Computed values

When Hf5Nb2N7 (space group C2/m) is calculated with r2SCAN, the formation energy from the elements is -1.69 eV/atom.